Formula	Space group	Case	Method	Remark	Result
SnGe11	Pm	-	optB86b-vdW	-	electronic DOS in a window of about ±0.4 eV centered on the Fermi energy 0.066 states/eV per atom
tetragonal GaSiZr4(101) slab	P4/mcc, no. 124	8.3 Å film	DFT-r2SCAN	-	nearest-neighbor distance averaged over all atoms 2.760 Å; vertical distance between the film's topmost and bottommost nuclei 6.758 Å; minimum atomic pair distance r_min 2.647 Å
MgLa2Ir3Ge4	C222	Sb substituting for Ge (site 1 of 3), 1 in 12	DFT-PBEsol	-	ΔE_sub 0.49 eV
Mg3La2Zn3	R3m	Ga substituting for Zn (site 1 of 3), 1 in 12	PET-OMat-S (machine-learned potential)	-	ΔE_sub -0.35 eV
trigonal Mg2S5Se3Zn6	P3m1, no. 156	substitutional Li impurity at the Zn site (Li_{Zn}) (site 3 of 6), 1 in 18	DFT-HSE06	doubtful: it includes the strain energy of another functional's geometry	ΔE_sub 0.92 eV
1T-HfTe2	-	-	SOGGA	-	electronic DOS in a window of about ±0.4 eV centered on the Fermi energy 0.275 states/eV per atom
monoclinic Nb2PdS6	C2/m, no. 12	-	r²SCAN+D3(BJ)	-	atomic volume 19.3 A^3/atom
YFe2O6	P-31m	-	SevenNet-l3i5 (machine-learned potential)	-	C44 55.19 GPa; highest Γ-point phonon frequency of the simulation cell 535.2 cm⁻¹; Poisson's ratio ν_H in the Hill approximation 0.193; aggregate compressional wave velocity V_P 5.290 km/s; transverse elastic wave velocity in the polycrystal 3.265 km/s; θ_D from elastic constants 473.6 K